First-principles data

rev-vdW-DF2 gives RhF2(ads) on Rh(111) (remark: this method missed its lab check) a formation energy relative to Rh(s), HF(g) and H2(g) of 0.94 eV.